At the HSE06 level, the (010) surface of Rh5Sn in Cmmm (11.6 Å film) shows a work function of 4.82 eV.
At the r2SCAN level, Pd₂SnSe₃ in P3̄ shows a lattice constant a of 7.587 Å and a length of lattice vector c of 5.112 Å.
At the PBEsol level, Ti₇VMo₄Co₄ in Fd3̄m (two solute atoms far from each other) (remark: doubtful) shows an E(pair) − E(isolated defects) of 0.131 eV.
According to r2SCAN, iron-site silver in L12 Fe₃Ga (1 of 24 replaced) has a DOS within ~0.4 eV of EF of 0.476 states/eV per atom, a DOS spin polarization near EF of -41.67 %, a net magnetic moment of the simulation cell (spin only) of 56.81 Bohr magnetons and a largest single-site spin moment (m_max) of 2.687 Bohr magnetons.
According to HSE12, a (0 1 0) slab of Sr₂AuIn₃ in Cm (9.7 Å slab) (remark: doubtful: it includes the strain energy of another functional's geometry) has an E_surf of 0.75 J m⁻².
At the MS-PBEl level, a (112̄0) slab of TiMoC in R3m (9.1 Å slab) (remark: doubtful: it includes the strain energy of another functional's geometry) shows an E_surf of 3.10 J m⁻².
According to PET-OMAD-S (machine-learned potential), SrAg₂SnS₂Se₂ in C2 has an average volume per atom of 24.4 Å³/atom.
According to HISS, a (112̄0) slab of La₂CoSi in R3m (8.1 Å slab) has a work function of 2.90 eV.
At the HSE06 level, a (1 0 0) slab of CdHgS₂ in Pna2₁ (7.2 Å slab) shows an E_surf of 0.25 J m⁻².
According to HISS, CaSc₂Zn₉ in C2/m has a calculated bandgap energy of 0.00 eV.
At the PBEsol level, a (112̄0) slab of Hf₂AsP in P6₃/mmc (9.2 Å slab) shows a DOS within ~0.2 eV of EF of 0.465 states/eV per atom.
At the HISS level, Mg₂NiAg in P4/mmm shows a DOS within ~0.4 eV of EF of 0.303 states/eV per atom.
According to HSE06, Ti₂CoNiPt₄Al₄ in Cm (remark: doubtful: the average over energy may be far from the value at the Fermi level itself, and can even change the other way) has a DOS within ~0.4 eV of EF of 0.506 states/eV per atom.
At the LDA level, a neutral magnesium vacancy defect in MgRuSi₄ in Fmmm (24-atom cell, μi = μi(pure element)) (remark: doubtful: it includes the strain energy of another functional's geometry) shows a formation energy of 1.42 eV.
According to r2SCAN, K2SnI6 in P21/c has an average distance from K to its 8 nearest neighbors of 3.718 Å.
According to HSE06, a (112̄0) slab of Co₃Ni in R3̄m (4.9 Å slab) (remark: doubtful: it includes the strain energy of another functional's geometry) has an E_surf of 1.97 J m⁻².
At the rev-vdW-DF2 level, the (10-10) surface of HfTiSi in P-62m (18.0 Å film) shows a DOS within ~0.2 eV of EF of 0.762 states/eV per atom.
At the BEEF-vdW level, a (112̄0) slab of Hf₃Co₂NiSi₃ in P3m1 (7.9 Å slab) shows a DOS within ~0.2 eV of EF of 0.607 states/eV per atom.
According to r2SCAN, a (0001)-oriented film of CrAl₃ (thickness t ≈ 9 Å) has a DOS within ~0.2 eV of EF of 0.516 states/eV per atom, a DOS spin polarization near EF of -21.00 % and a largest single-site spin moment (m_max) of 3.283 Bohr magnetons.
According to r2SCAN, a neutral zirconium vacancy defect in ZrNi₃Ge₂ in P6₃/mmc (36-atom cell, μi = μi(pure element)) has a formation energy of 3.50 eV.
At the HSE06 level, germanium-site tungsten in thortveitite-type Sc₂Ge₂O₇ (1 of 6 replaced) shows a calculated max. energy gap near EF of 3.857 eV, a calculated energy gap between occupied and unoccupied states of 2.038 eV and a net magnetic moment of the simulation cell (spin only) of 2 Bohr magnetons.
According to HISS, the (10-10) surface of YPd2Si in P63/mmc (11.0 Å film) (remark: doubtful: it includes the strain energy of another functional's geometry) has an E_surf of 1.71 J m⁻².
At the HSE06+D3(BJ) level, a nanosheet of MoReS₃Se in P2/m (N = 3 layers) shows a calculated bandgap energy of 0.00 eV.
According to PBEsol, Ga₅ScN₆ in Pmm2 has an average volume per atom of 11.8 Å³/atom.